Simulation summary

crystal & case & functional & remark & ¹⁷O QCC (C_Q) [MHz] \\
\hline
a-InGaZnO4 model prepared by cooling at 270 K/ps & O atom (bonded to 1 Ga and 3 Zn at 1.89 to 2.04 Å), melt-quench model no. 4, without defects & HSE06 on r2SCAN geometries & such values missed their lab check; a learned potential made the glass & -2.14 \\